According to r²SCAN, LaNiO$_{2}$ (lanthanum nickel oxide) (P4/mmm) has a volume per atom of 13.1 Å³ per atom.

According to r²SCAN, Y7InN7 (P4/mmm) has a volume per atom of 15.5 Å³ per atom.

At the r²SCAN+rVV10 level, Ge2 N4 W1 (P6$_{3}$/mmc) shows a volume per atom of 11.2 Å³ per atom.

According to r²SCAN, Pt$_{2}$Sc$_{2}$O$_{7}$ (platinum scandium oxide) (Imma) has a volume per atom of 10.9 Å³ per atom.